Calculated properties

* Sc$_3$CdAg$_2$Sn$_3$ (Amm2): DFT (PBEsol) formation enthalpy -0.5 eV/atom
* Hf$_2$TaNb$_2$N$_5$ (Imm2): DFT-LDA electronic density of states near the Fermi level (within about 0.4 eV) 0.362 states/eV per atom
* Bi2Br3Cl3, sheet: HSE06@PBE calculated energy band gap 4.0 eV
* MoSiC$_2$ (P3m1): PET-OMAD-S (machine-learned potential) formation enthalpy 0.2 eV/atom
* Mg$_2$SnGeO$_6$ (R3), neutral interstitial Sn, supercell size: 40 atoms: HSE06@PBE calculated largest energy gap near the Fermi level 2.796 eV, calculated HOMO-LUMO energy gap ΔE$_{HL}$ 2.796 eV
* ordered In$_{0.4}$Al$_{0.6}$As (Cm): DFT (PBEsol) a-axis lattice constant 7.144 angstrom, length of lattice vector b 20.67 angstrom, c lattice constant 4.129 angstrom
* SnGeSi$_4$ (C222$_1$): AM05 harmonic mean of the directional hole effective masses 0.152 m_0, excess enthalpy over a mechanical mixture of I$\bar{4}$m2 GeSi$_2$ and I$\bar{4}$m2 SnSi$_2$ 6.066 meV atom⁻¹
* SnGe (C2/m), (100) surface, 16.1 Å film: PW91 electronic density of states near the Fermi level (within about 0.2 eV) 0.456 states/eV per atom